1. gaseous PtBr2(CO)2, name: dibromodicarbonylplatinum: G0W0@ωB97X-D3(BJ)//ωB97X-D3(BJ) (remark: not checked against measurements) binding energy of occupied level 1 (counted from the highest, with levels of like energy grouped) 9.6 eV, binding energy of occupied level 2 (counted from the highest, with levels of like energy grouped) 9.8 eV, binding energy of occupied level 3 (counted from the highest, with levels of like energy grouped) 9.9 eV, binding energy of occupied level 4 (counted from the highest, with levels of like energy grouped) 10.2 eV, binding energy of occupied level 5 (counted from the highest, with levels of like energy grouped) 11.1 eV, binding energy of occupied level 6 (counted from the highest, with levels of like energy grouped) 11.9 eV
2. gaseous RuO2H, name: hydridodioxoruthenium: G0W0@ωB97X-D3(BJ)//ωB97X-D3(BJ) (remark: not checked against measurements) binding energy of occupied level 1 (counted from the highest, with levels of like energy grouped) 10.3 eV, binding energy of occupied level 2 (counted from the highest, with levels of like energy grouped) 10.7 eV, binding energy of occupied level 3 (counted from the highest, with levels of like energy grouped) 11.0 eV, binding energy of occupied level 4 (counted from the highest, with levels of like energy grouped) 12.3 eV, binding energy of occupied level 5 (counted from the highest, with levels of like energy grouped) 12.5 eV, binding energy of occupied level 6 (counted from the highest, with levels of like energy grouped) 13.5 eV
3. gaseous PhNO2, name: nitrobenzene: G0W0@ωB97X-D3(BJ)//ωB97X-D3(BJ) binding energy of occupied level 1 (counted from the highest, with levels of like energy grouped) 10.1 eV, binding energy of occupied level 2 (counted from the highest, with levels of like energy grouped) 11.3 eV, binding energy of occupied level 3 (counted from the highest, with levels of like energy grouped) 11.6 eV, binding energy of occupied level 4 (counted from the highest, with levels of like energy grouped) 13.2 eV, binding energy of occupied level 5 (counted from the highest, with levels of like energy grouped) 13.4 eV, binding energy of occupied level 6 (counted from the highest, with levels of like energy grouped) 13.7 eV
4. gaseous W(CO)4(PMe3), name: tetracarbonyl(trimethylphosphine)tungsten: G0W0@ωB97X-D3(BJ)//ωB97X-D3(BJ) (remark: not checked against measurements) binding energy of occupied level 1 (counted from the highest, with levels of like energy grouped) 7.2 eV, binding energy of occupied level 2 (counted from the highest, with levels of like energy grouped) 7.4 eV, binding energy of occupied level 3 (counted from the highest, with levels of like energy grouped) 10.3 eV, binding energy of occupied level 4 (counted from the highest, with levels of like energy grouped) 12.5 eV, binding energy of occupied level 5 (counted from the highest, with levels of like energy grouped) 13.3 eV, binding energy of occupied level 6 (counted from the highest, with levels of like energy grouped) 13.8 eV
5. gaseous As(O)H2, name: dihydridooxoarsenic: G0W0@ωB97X-D3(BJ)//ωB97X-D3(BJ) (remark: not checked against measurements) binding energy of occupied level 1 (counted from the highest, with levels of like energy grouped) 10.2 eV, binding energy of occupied level 2 (counted from the highest, with levels of like energy grouped) 10.9 eV, binding energy of occupied level 3 (counted from the highest, with levels of like energy grouped) 11.3 eV, binding energy of occupied level 4 (counted from the highest, with levels of like energy grouped) 11.5 eV, binding energy of occupied level 5 (counted from the highest, with levels of like energy grouped) 13.1 eV, binding energy of occupied level 6 (counted from the highest, with levels of like energy grouped) 13.5 eV
6. gaseous AlEtCl, name: chloro(ethyl)aluminium: G0W0@ωB97X-D3(BJ)//ωB97X-D3(BJ) (remark: not checked against measurements) binding energy of occupied level 1 (counted from the highest, with levels of like energy grouped) 8.0 eV, binding energy of occupied level 2 (counted from the highest, with levels of like energy grouped) 10.5 eV, binding energy of occupied level 3 (counted from the highest, with levels of like energy grouped) 11.2 eV, binding energy of occupied level 4 (counted from the highest, with levels of like energy grouped) 11.8 eV, binding energy of occupied level 5 (counted from the highest, with levels of like energy grouped) 12.8 eV, binding energy of occupied level 6 (counted from the highest, with levels of like energy grouped) 13.2 eV
7. gaseous Si(SiCl3)Cl2, name: dichloro(trichlorosilyl)silicon: G0W0@ωB97X-D3(BJ)//ωB97X-D3(BJ) (remark: not checked against measurements) binding energy of occupied level 1 (counted from the highest, with levels of like energy grouped) 8.9 eV, binding energy of occupied level 2 (counted from the highest, with levels of like energy grouped) 11.1 eV, binding energy of occupied level 3 (counted from the highest, with levels of like energy grouped) 11.5 eV, binding energy of occupied level 4 (counted from the highest, with levels of like energy grouped) 12.1 eV, binding energy of occupied level 5 (counted from the highest, with levels of like energy grouped) 12.4 eV, binding energy of occupied level 6 (counted from the highest, with levels of like energy grouped) 12.7 eV
8. gaseous AlCl3(NMe3), name: trichloro(trimethylamine)aluminium: G0W0@ωB97X-D3(BJ)//ωB97X-D3(BJ) binding energy of occupied level 1 (counted from the highest, with levels of like energy grouped) 11.0 eV
9. gaseous tBuCHO, name: 2,2-dimethylpropanal: G0W0@ωB97X-D3(BJ)//ωB97X-D3(BJ) binding energy of occupied level 1 (counted from the highest, with levels of like energy grouped) 10.0 eV, binding energy of occupied level 2 (counted from the highest, with levels of like energy grouped) 12.2 eV, binding energy of occupied level 3 (counted from the highest, with levels of like energy grouped) 13.4 eV, binding energy of occupied level 4 (counted from the highest, with levels of like energy grouped) 13.5 eV, binding energy of occupied level 5 (counted from the highest, with levels of like energy grouped) 14.0 eV, binding energy of occupied level 6 (counted from the highest, with levels of like energy grouped) 14.5 eV
10. gaseous FeCl2(CO), name: carbonyldichloroiron: G0W0@ωB97X-D3(BJ)//ωB97X-D3(BJ) (remark: not checked against measurements) binding energy of occupied level 1 (counted from the highest, with levels of like energy grouped) 9.9 eV, binding energy of occupied level 2 (counted from the highest, with levels of like energy grouped) 10.8 eV, binding energy of occupied level 3 (counted from the highest, with levels of like energy grouped) 11.0 eV, binding energy of occupied level 4 (counted from the highest, with levels of like energy grouped) 11.4 eV, binding energy of occupied level 5 (counted from the highest, with levels of like energy grouped) 11.4 eV, binding energy of occupied level 6 (counted from the highest, with levels of like energy grouped) 11.6 eV
11. gaseous SnBrI, name: bromoiodotin: G0W0@ωB97X-D3(BJ)//ωB97X-D3(BJ) binding energy of occupied level 1 (counted from the highest, with levels of like energy grouped) 9.3 eV
12. gaseous P(NMe2)3, name: tris(dimethylamino)phosphine: G0W0@ωB97X-D3(BJ)//ωB97X-D3(BJ) binding energy of occupied level 1 (counted from the highest, with levels of like energy grouped) 7.8 eV, binding energy of occupied level 2 (counted from the highest, with levels of like energy grouped) 8.1 eV, binding energy of occupied level 3 (counted from the highest, with levels of like energy grouped) 9.2 eV, binding energy of occupied level 4 (counted from the highest, with levels of like energy grouped) 10.2 eV, binding energy of occupied level 5 (counted from the highest, with levels of like energy grouped) 12.2 eV, binding energy of occupied level 6 (counted from the highest, with levels of like energy grouped) 12.7 eV
13. gaseous PCl2(SMe), name: dichloro(methanethiolato)phosphine: G0W0@ωB97X-D3(BJ)//ωB97X-D3(BJ) binding energy of occupied level 1 (counted from the highest, with levels of like energy grouped) 9.9 eV, binding energy of occupied level 2 (counted from the highest, with levels of like energy grouped) 10.0 eV, binding energy of occupied level 3 (counted from the highest, with levels of like energy grouped) 11.6 eV, binding energy of occupied level 4 (counted from the highest, with levels of like energy grouped) 12.2 eV, binding energy of occupied level 5 (counted from the highest, with levels of like energy grouped) 13.0 eV, binding energy of occupied level 6 (counted from the highest, with levels of like energy grouped) 13.3 eV
14. gaseous Nb(OEt), name: ethoxoniobium: G0W0@ωB97X-D3(BJ)//ωB97X-D3(BJ) (remark: not checked against measurements) binding energy of occupied level 1 (counted from the highest, with levels of like energy grouped) 6.7 eV, binding energy of occupied level 2 (counted from the highest, with levels of like energy grouped) 6.8 eV, binding energy of occupied level 3 (counted from the highest, with levels of like energy grouped) 7.1 eV, binding energy of occupied level 4 (counted from the highest, with levels of like energy grouped) 10.6 eV, binding energy of occupied level 5 (counted from the highest, with levels of like energy grouped) 10.8 eV, binding energy of occupied level 6 (counted from the highest, with levels of like energy grouped) 13.4 eV
15. gaseous InHFCl, name: chlorofluorohydridoindium: G0W0@ωB97X-D3(BJ)//ωB97X-D3(BJ) binding energy of occupied level 1 (counted from the highest, with levels of like energy grouped) 11.8 eV
16. gaseous GaCl3(OMe2), name: trichloro(dimethyl ether)gallium: G0W0@ωB97X-D3(BJ)//ωB97X-D3(BJ) binding energy of occupied level 1 (counted from the highest, with levels of like energy grouped) 11.3 eV
17. gaseous GeH2FCl, name: chlorofluorogermane: G0W0@ωB97X-D3(BJ)//ωB97X-D3(BJ) binding energy of occupied level 1 (counted from the highest, with levels of like energy grouped) 12.1 eV, binding energy of occupied level 2 (counted from the highest, with levels of like energy grouped) 12.4 eV, binding energy of occupied level 3 (counted from the highest, with levels of like energy grouped) 13.5 eV, binding energy of occupied level 4 (counted from the highest, with levels of like energy grouped) 13.7 eV, binding energy of occupied level 5 (counted from the highest, with levels of like energy grouped) 15.4 eV, binding energy of occupied level 6 (counted from the highest, with levels of like energy grouped) 15.6 eV
18. gaseous BF3(SMe2), name: (dimethyl sulfide)trifluoroboron: G0W0@ωB97X-D3(BJ)//ωB97X-D3(BJ) binding energy of occupied level 1 (counted from the highest, with levels of like energy grouped) 10.8 eV, binding energy of occupied level 2 (counted from the highest, with levels of like energy grouped) 12.6 eV, binding energy of occupied level 3 (counted from the highest, with levels of like energy grouped) 14.0 eV, binding energy of occupied level 4 (counted from the highest, with levels of like energy grouped) 14.3 eV, binding energy of occupied level 5 (counted from the highest, with levels of like energy grouped) 14.6 eV, binding energy of occupied level 6 (counted from the highest, with levels of like energy grouped) 15.2 eV
19. gaseous B(CF3)2, name: bis(trifluoromethyl)boron: G0W0@ωB97X-D3(BJ)//ωB97X-D3(BJ) (remark: not checked against measurements) binding energy of occupied level 1 (counted from the highest, with levels of like energy grouped) 10.8 eV, binding energy of occupied level 2 (counted from the highest, with levels of like energy grouped) 13.8 eV, binding energy of occupied level 3 (counted from the highest, with levels of like energy grouped) 15.3 eV, binding energy of occupied level 4 (counted from the highest, with levels of like energy grouped) 15.8 eV, binding energy of occupied level 5 (counted from the highest, with levels of like energy grouped) 15.8 eV, binding energy of occupied level 6 (counted from the highest, with levels of like energy grouped) 16.4 eV
20. gaseous AlMe2(NiPr2), name: (diisopropylamido)dimethylaluminium: G0W0@ωB97X-D3(BJ)//ωB97X-D3(BJ) binding energy of occupied level 1 (counted from the highest, with levels of like energy grouped) 8.2 eV
21. gaseous CH2FCH2F, name: 1,2-difluoroethane: G0W0@ωB97X-D3(BJ)//ωB97X-D3(BJ) binding energy of occupied level 1 (counted from the highest, with levels of like energy grouped) 12.8 eV, binding energy of occupied level 2 (counted from the highest, with levels of like energy grouped) 13.4 eV, binding energy of occupied level 3 (counted from the highest, with levels of like energy grouped) 13.5 eV, binding energy of occupied level 4 (counted from the highest, with levels of like energy grouped) 15.0 eV, binding energy of occupied level 5 (counted from the highest, with levels of like energy grouped) 16.6 eV, binding energy of occupied level 6 (counted from the highest, with levels of like energy grouped) 17.5 eV
22. gaseous Ir(OAc)2, name: bis(acetato)iridium: G0W0@ωB97X-D3(BJ)//ωB97X-D3(BJ) (remark: not checked against measurements) binding energy of occupied level 1 (counted from the highest, with levels of like energy grouped) 8.1 eV, binding energy of occupied level 2 (counted from the highest, with levels of like energy grouped) 8.1 eV, binding energy of occupied level 3 (counted from the highest, with levels of like energy grouped) 8.6 eV, binding energy of occupied level 4 (counted from the highest, with levels of like energy grouped) 8.8 eV, binding energy of occupied level 5 (counted from the highest, with levels of like energy grouped) 9.0 eV, binding energy of occupied level 6 (counted from the highest, with levels of like energy grouped) 9.2 eV
23. gaseous NiF(acac), name: (acetylacetonato)fluoronickel: G0W0@ωB97X-D3(BJ)//ωB97X-D3(BJ) (remark: not checked against measurements) binding energy of occupied level 1 (counted from the highest, with levels of like energy grouped) 9.4 eV, binding energy of occupied level 2 (counted from the highest, with levels of like energy grouped) 10.0 eV, binding energy of occupied level 3 (counted from the highest, with levels of like energy grouped) 10.7 eV, binding energy of occupied level 4 (counted from the highest, with levels of like energy grouped) 10.8 eV, binding energy of occupied level 5 (counted from the highest, with levels of like energy grouped) 11.1 eV, binding energy of occupied level 6 (counted from the highest, with levels of like energy grouped) 11.2 eV
24. gaseous MoCp2Cl2, name: dichlorobis(cyclopentadienyl)molybdenum: G0W0@ωB97X-D3(BJ)//ωB97X-D3(BJ) (remark: not checked against measurements) binding energy of occupied level 1 (counted from the highest, with levels of like energy grouped) 7.0 eV, binding energy of occupied level 2 (counted from the highest, with levels of like energy grouped) 8.7 eV, binding energy of occupied level 3 (counted from the highest, with levels of like energy grouped) 8.9 eV, binding energy of occupied level 4 (counted from the highest, with levels of like energy grouped) 9.1 eV, binding energy of occupied level 5 (counted from the highest, with levels of like energy grouped) 10.1 eV, binding energy of occupied level 6 (counted from the highest, with levels of like energy grouped) 10.4 eV
25. gaseous SnH2(NH3), name: amminedihydridotin: G0W0@ωB97X-D3(BJ)//ωB97X-D3(BJ) binding energy of occupied level 1 (counted from the highest, with levels of like energy grouped) 7.7 eV
26. gaseous AsF4, name: arsenic tetrafluoride: G0W0@ωB97X-D3(BJ)//ωB97X-D3(BJ) (remark: not checked against measurements) binding energy of occupied level 1 (counted from the highest, with levels of like energy grouped) 11.7 eV, binding energy of occupied level 2 (counted from the highest, with levels of like energy grouped) 15.7 eV, binding energy of occupied level 3 (counted from the highest, with levels of like energy grouped) 16.1 eV, binding energy of occupied level 4 (counted from the highest, with levels of like energy grouped) 16.4 eV, binding energy of occupied level 5 (counted from the highest, with levels of like energy grouped) 17.1 eV, binding energy of occupied level 6 (counted from the highest, with levels of like energy grouped) 18.0 eV
27. gaseous GaMe2(dmp), name: (3-dimethylaminopropyl)dimethylgallium: G0W0@ωB97X-D3(BJ)//ωB97X-D3(BJ) binding energy of occupied level 1 (counted from the highest, with levels of like energy grouped) 8.6 eV
28. gaseous NH2Br, name: bromoamine: G0W0@ωB97X-D3(BJ)//ωB97X-D3(BJ) binding energy of occupied level 1 (counted from the highest, with levels of like energy grouped) 10.0 eV, binding energy of occupied level 2 (counted from the highest, with levels of like energy grouped) 11.0 eV, binding energy of occupied level 3 (counted from the highest, with levels of like energy grouped) 12.8 eV, binding energy of occupied level 4 (counted from the highest, with levels of like energy grouped) 15.0 eV, binding energy of occupied level 5 (counted from the highest, with levels of like energy grouped) 17.6 eV
29. gaseous Li(allyl), name: (allyl)lithium: G0W0@ωB97X-D3(BJ)//ωB97X-D3(BJ) binding energy of occupied level 1 (counted from the highest, with levels of like energy grouped) 6.9 eV
30. gaseous NiBr, name: nickel monobromide: G0W0@ωB97X-D3(BJ)//ωB97X-D3(BJ) (remark: not checked against measurements) binding energy of occupied level 1 (counted from the highest, with levels of like energy grouped) 9.0 eV, binding energy of occupied level 2 (counted from the highest, with levels of like energy grouped) 9.0 eV, binding energy of occupied level 3 (counted from the highest, with levels of like energy grouped) 9.1 eV, binding energy of occupied level 4 (counted from the highest, with levels of like energy grouped) 9.4 eV, binding energy of occupied level 5 (counted from the highest, with levels of like energy grouped) 9.7 eV, binding energy of occupied level 6 (counted from the highest, with levels of like energy grouped) 10.7 eV
31. gaseous BBrI, name: bromoiodoboron: G0W0@ωB97X-D3(BJ)//ωB97X-D3(BJ) (remark: not checked against measurements) binding energy of occupied level 1 (counted from the highest, with levels of like energy grouped) 8.4 eV, binding energy of occupied level 2 (counted from the highest, with levels of like energy grouped) 10.3 eV, binding energy of occupied level 3 (counted from the highest, with levels of like energy grouped) 10.5 eV, binding energy of occupied level 4 (counted from the highest, with levels of like energy grouped) 10.6 eV, binding energy of occupied level 5 (counted from the highest, with levels of like energy grouped) 11.9 eV, binding energy of occupied level 6 (counted from the highest, with levels of like energy grouped) 12.2 eV
32. gaseous GaMe3(SMe2), name: (dimethyl sulfide)trimethylgallium: G0W0@ωB97X-D3(BJ)//ωB97X-D3(BJ) binding energy of occupied level 1 (counted from the highest, with levels of like energy grouped) 9.1 eV